Computed values

According to r²SCAN, the scandium iron cobalt oxide Sc<sub>2</sub>FeCoO<sub>6</sub> [R3] has a maximum spin magnetic moment on a single atom of 3.885 Bohr magnetons. According to r²SCAN, the barium zirconium ruthenium oxide Ba<sub>2</sub>ZrRuO<sub>6</sub> [C2/m] has a maximum spin magnetic moment on a single atom of 1.494 Bohr magnetons. At the PBE level, a nitrogen substitutional on oxygen (N<sub>O</sub>) (site 3 of 3) in tantalum pentoxide [Cmmm] (10% N) (remark: doubtful) shows a maximum spin magnetic moment on a single atom of 0.463 Bohr magnetons. According to r2SCAN+D3(BJ), an atomically thin sheet of vanadyl molybdate [P4/n] (2 layers) has a maximum spin magnetic moment on a single atom of 0.653 Bohr magnetons.